With hybrid DFT (HSE06), we obtain for the S_C-V_C associate in cubic diamond (carbon) (charge -1, spin 1/2, about D3d symmetry, nucleus: S with 6 C at 1.97 Å, part of the defect and with the most spin) (remark: the isotropic part lacks core polarization) an isotropic ³³S hyperfine coupling a of 1132 MHz and an axial ³³S hyperfine coupling b (A∥ = a + 2b) of -2.60 MHz.